First-principles data

r2SCAN+U predicts that monoclinic MgCrP2O7 (#5) has an elastic constant C44 of 95.7 GPa, an elastic constant C55 of 75.6 GPa, an elastic constant C66 of 47.3 GPa, an elastic constant C15 of 16.7 GPa, an elastic constant C25 of 29.6 GPa and an elastic constant C35 of 40.9 GPa. r2SCAN+U+rVV10 gives tetragonal K2CrI4 (#139) a plasma energy ħω_p of 1.71 eV, a √⟨v_F²⟩ of 6.50 ×10⁵ m/s, a ρλ of 113 ×10⁻¹⁶ Ω m², a minimum unscreened plasma frequency of 0.27 eV, a ħω_p (max) of 2.08 eV and a resistivity × MFP along the best axis of 75.9 ×10⁻¹⁶ Ω m². r2SCAN+U gives monoclinic calcium manganese pyrophosphate (#14) an effective mass m_n* for electrons 12° away from [101] of 0.48 m_e, an effective mass of electrons along the crystallographic b axis of 0.53 m_e and a [10−1]-direction electron mass of 0.56 m_e. GW (G₀W₀@r2SCAN) gives cubic yttria a calculated minimum direct energy gap of 6.23 eV, a quasiparticle renormalization factor Z at the VBM of 0.77, a CBM quasiparticle weight Z of 0.84, a calculated band gap in the presence of spin-orbit coupling of 6.19 eV and a calculated minimum vertical band gap in the presence of SOC of 6.22 eV. When Y2O3 (Ia-3) is measured, the band gap is 5.6 eV (cubic) and the band gap is 5.6 eV (approximate value). HSE06 predicts that K3Ce2YSe6 (C2/m) has a calculated electronic band gap of 2.94 eV. r2SCAN+rVV10 predicts that hexagonal CsTlY2S4 (#187) has an average volume per atom of 27.1 Å3/atom. r2SCAN predicts that rhombohedral BaCa6Mg (#166) has an unscreened Drude plasma energy of 2.60 eV, a smallest principal Drude plasma energy ħω_p of 2.21 eV, a lowest volume plasmon energy E_p of 4.15 eV, an energy width of the transparent range above the plasmon of 0.00 eV, a plasmonic quality factor −ε_1/ε_2 at 633 nm of 1.6 and a solar-weighted absorptance of an optically thick sample of 27 %. HSE06 predicts that monoclinic Rb3Tl2Br5 (#12) has a calculated minimum direct energy gap of 4.21 eV, a calculated band gap in the presence of spin-orbit coupling of 3.87 eV and a calculated minimum vertical band gap in the presence of SOC of 3.91 eV. r2SCAN+rVV10 gives K3TlU2Se6 (C2/m) a width of the fully spin-polarized energy window below the VBM of 0.19 eV and an absolute difference between majority- and minority-spin CBM energies of 0.96 eV. r2SCAN shifted to the HSE06 gap predicts that orthorhombic LaSbS3 (#62) has a refractive index along the a axis at 589 nm of 3.73, a refractive index n_b at 589 nm of 3.93 and a n (E ∥ c, λ = 589 nm) of 3.61. r2SCAN gives cubic Co2AuTe4 (#227) an unscreened Drude plasma energy of 3.10 eV, a lowest volume plasmon energy E_p of 17.74 eV, an interband absorption onset energy of 0.49 eV, a solar-weighted absorptance of an optically thick sample of 52 %, a daylight transmittance of a 10 nm film of 30 % and a mean interband ε″ (800–2500 nm) of 20. r2SCAN predicts that orthorhombic Pt2Cu5Ge (#55) has a n(Ge 4p) per atom summed over filled states of 3.1 and a barycentre of the filled part of the Ge 4p band referenced to the Fermi energy of -5.14 eV.